Simulation summary

Within r²SCAN+rVV10, H-covered GaN(101̄0) at a coverage of 6.1 H atoms/nm², starting from the clean surface (0.99 nm² supercell) (remark: from a provisional projection) is found to have an initial-state average ICOHP of the back bonds to N left unbroken, for surface Ga that gains 1 added H neighbours of -6.69 eV and a mean ICOHP per intact Ga–N back bond in the modified surface, surface Ga carrying 1 added H of -5.17 eV.